HSEsol gives Cs2MgZnAg2S4 (space group C222) a computed lowest direct bandgap of 3.126 eV and a median of the energy distribution of optical transitions of 6.921 eV. HSE06 gives In4Al3P4As3 (space group R3m) (on the lattice of In4Al3P4Sb3) a computed lowest direct bandgap of 0.918 eV.